First-principles data

With LDA, we obtain for Zr₂N₂Te (space group P6₃/mmc) (remark: doubtful: it includes the strain energy of another functional's geometry) an E_form of -1.7 eV/atom.

With PBEsol+D3(BJ), we obtain for CaZnOS (space group P6₃mc) an E_form of -2.1 eV/atom.

Calculations on Al₅N₂P₂Sb (space group I4̄m2) with PBEsol yield an E_form of -0.5 eV/atom.

Calculations on ScAgHfTe4 (space group Imma) with r²SCAN yield an E_form of -1.0 eV/atom.

Calculations on Cs₄Ag₂AsBi (space group Amm2) with HSE06 yield an E_form of -0.4 eV/atom.

Calculations on AgCuS (space group Ima2) with vdW-DF-cx yield an E_form of -0.1 eV/atom.

With PET-OMAD-S (machine-learned potential), we obtain for LiSc2CSn (space group P4/mmm) an E_form of -0.5 eV/atom.

Calculations on La₂TiN₂Te₂ (space group I4/mmm) with revTPSS (remark: doubtful: it includes the strain energy of another functional's geometry) yield an E_form of -1.6 eV/atom.

With LDA, we obtain for Mg₂Ge₂P₃As (space group Pm) (58% unlike-species pairs, P1 ordering) (remark: doubtful: it includes the strain energy of another functional's geometry) an E_form of -0.2 eV/atom.

With PBEsol, we obtain for MoFe₃B₄ (space group Cm) an E_form of -0.4 eV/atom.

Calculations on ordered Ba₀.₅Sr₀.₅Si₂ (space group P2/m) with SevenNet-0 (machine-learned potential) yield an E_form of -0.4 eV/atom.

Calculations on Zr₂NbWS₈ (space group Imm2) with rVV10 yield an E_form of -1.2 eV/atom.

Calculations on Ni₃AgCu₂Al₂ (space group Pmmm) with MACE-MPA-0 (machine-learned potential) yield an E_form of -0.3 eV/atom.

With HSE06, we obtain for LaGaSe₂ (space group Cm) (remark: doubtful: it includes the strain energy of another functional's geometry) an E_form of -1.6 eV/atom.

Calculations on Sc₂CuGe₃ (space group P6̄m2) with N12 yield an E_form of -0.6 eV/atom.

With OFR2, we obtain for Nb₄CrOsB₄ (space group P4/m) an E_form of -0.7 eV/atom.

With HSE06, we obtain for Sn3Ge12Si (space group R3m) an E_form of 0.1 eV/atom.

With PBEsol, we obtain for La2Fe2SiGe3 (space group P1) an E_form of -0.6 eV/atom.

Calculations on Sc2Se2S (space group R3m) with HSE06 (remark: doubtful: it includes the strain energy of another functional's geometry) yield an E_form of -1.9 eV/atom.

Calculations on BaSrAl4S8 (space group C222) with SG4 yield an E_form of -1.4 eV/atom.

Calculations on Ti5NbRu6 (space group Immm) with PBEsol yield an E_form of -0.7 eV/atom.

With r²SCAN, we obtain for PbSiP₂ (space group I4̄2d) an E_form of -0.1 eV/atom.

With PBEsol, we obtain for CdMg3S3Te (space group R3m) an E_form of -1.1 eV/atom.

With r²SCAN, we obtain for HgPb₄Se₅ (space group R3̄m) an E_form of -0.6 eV/atom.

Calculations on Sr₂NaO₂I (space group R3̄m) with r²SCAN yield an E_form of -2.3 eV/atom.

With HSE06, we obtain for Rh2AuGe (space group Fm-3m) an E_form of -0.2 eV/atom.

With GAM, we obtain for Bi₅SbS₄Te₅ (space group P3m1) (remark: doubtful: it includes the strain energy of another functional's geometry) an E_form of -0.1 eV/atom.

Calculations on K2SrCd2Te4 (space group C2/m) with PBEsol yield an E_form of -0.9 eV/atom.

With PET-OMat-S (machine-learned potential), we obtain for AuCuAgSn (space group Ama2) an E_form of 0.0 eV/atom.

Calculations on Ni₅CuP (space group P4/mmm) with SevenNet-l3i5 (machine-learned potential) yield an E_form of -0.2 eV/atom.

With SevenNet-l3i5 (machine-learned potential), we obtain for Nb₅Mo₄Fe (space group P4/mmm) an E_form of -0.1 eV/atom.

With LDA, we obtain for Bi₂FeAlO₆ (space group P4/mmm) (remark: doubtful: it includes the strain energy of another functional's geometry) an E_form of -1.9 eV/atom.